Computed values

r2SCAN predicts that rhombohedral MgPb₃Se₂Te₂ (space group R3m) (ε_biax = -3% in the (101̄0) plane) has a mean electron mass of 0.24 electron masses.

PBEsol gives CaAs4 (space group P21/c) a mean electron mass of 0.47 electron masses.

mBJ predicts that monoclinic CdMnSe₂ (space group Cm) has a mean electron mass of 0.27 electron masses.

LDA gives rhombohedral ZnCd₃TeSe₃ (space group R3m) a mean electron mass of 0.05 electron masses.

HISS gives orthorhombic C₄H₁₁NO₂S (space group Pmn2₁) (+2.25% [100]/[001] shear strain) a mean electron mass of 1.05 electron masses.

r2SCAN gives orthorhombic Cu₂AlBSe₄ (space group Ama2) a mean electron mass of 0.20 electron masses.

PBEsol gives HfZrMo4O16 (space group C2) (at 5 GPa) (remark: doubtful) a mean electron mass of 2.04 electron masses.

TM predicts that triclinic C₆H₈In₂O₄ (space group P1̄) has a mean electron mass of 0.72 electron masses.